Computed values

| crystal | space group | functional | result |
|---|---|---|---|
| ScHf₂B₆ | P6/mmm, #191 | DFT-PBEsol | compression modulus 242 GPa |
| LaY2Si6 | R-3m | hybrid DFT (HSE06) | theoretical band-gap energy 0.00 eV |